Fe2 Pd1 Pt1 [Cmmm, no. 65] | DFT (PBEsol) | net moment: 1.61 μB per atom
AgInSe<sub>2</sub> (silver indium diselenide) [R-3m, no. 166], +1.5% uniaxial strain along [1-100], other dimensions held | r2SCAN meta-GGA | density of states within about 0.2 eV of the Fermi level: 0.205 states/eV per atom | mean Fermi velocity: 3.379 10⁵ m/s | energy relative to the unstrained cell: 1.680 meV/atom | uniaxial stress, positive in tension: 1.538 GPa